Calculated properties

Task: estimate the HSE06@PBE result for a two-dimensional (2D) nanosheet of 2H-WTe2 (P63/mmc, #194) (2 layers).
Answer: electron affinity χ 3.3 eV

Q: What does rev-vdW-DF2 give for neutral Sn_Zr in ZrTaSnSe6 (P3m1, #156) (36-atom cell, from the pure elements)?
A: The defect formation enthalpy ΔHf is 3.7 eV.

Q: What does r²SCAN+D3(BJ) give for a two-dimensional (2D) nanosheet of β-GaS (P63/mmc, #194) (2 layers)?
A: The mean nearest-neighbor separation is 2.326 Å, the thickness between the outermost atoms is 12.36 Å and the average spacing between neighboring layers is 7.781 Å.

Q: What does GGA-PBEsol give for neutral V_S in Ag2GaAlS4 (I-4, #82) (32-atom cell, from the pure elements)?
A: The defect formation enthalpy ΔHf is 2.5 eV.

Q: What does GGA-PBEsol give for HfZrTiN3(010) (Imm2, #44) (6.7 Å film)?
A: The density of states N(E) averaged over approximately EF ± 0.2 eV is 0.383 states/eV per atom.

Task: estimate the PBEsol+D3(BJ) result for Ag3SbO4 (P-43n, #218).
Answer: density of states N(E) averaged over approximately EF ± 0.4 eV 0.411 states/eV per atom

Q: What does GGA-PBEsol give for Pb7S6Se (C2/m, #12) (remark: doubtful: it includes the strain energy of another functional's geometry)?
A: The heat of formation is -0.5 eV per atom.

Task: estimate the rev-vdW-DF2 result for a two-dimensional (2D) nanosheet of CdTeMoO6 (P-421m, #113) (1 layer).
Answer: calculated smallest direct gap 3.266 eV
Experiment gives bulk CdTeMoO6 (tetragonal, P-421m) a band gap of 3.59 eV.